First-principles data

## clean (10-10) surface of GaN, surface N atom (bonded to 3 Ga, and to Mo of the adsorbate; 0.1 Å above the adsorbate-free surface's top heavy atom) beside intact adsorbed MoF6, at a coverage of 1.01/nm²
r2SCAN ΔSCF on r2SCAN+rVV10 geometries results
remark: its lab check passed, but had no case like this
initial-state part of BE(N 1s) − BE(substrate N 1s): 0.93 eV